Computed values

[HSE06 on r²SCAN geometries] 4H-SiC (P63mc) with Mg on 2.78% of the Si sites (1.3×10²¹ cm⁻³), periodic array of neutral dopants, site beside 4 C (quasi-cubic), at the undoped r2SCAN lattice, site symmetry 3m, no spin-orbit coupling (remark: not checked against measurements; another form is close in energy, and other methods may prefer it; the valence band edge is ill-defined): theoretical mean energy of the second-lowest minority-spin impurity band in the gap (above the valence band edge) = 0.80 eV, theoretical bottom of the second-lowest minority-spin impurity band in the gap (above the valence band edge) = 0.66 eV, theoretical top of the second-lowest minority-spin impurity band in the gap (above the valence band edge) = 1.21 eV, filling of the second-lowest minority-spin impurity band in the gap = 0.0 %, share on Mg of the second-lowest minority-spin impurity band in the gap = 6 %, share on Mg's neighbors of the second-lowest minority-spin impurity band in the gap = 47 %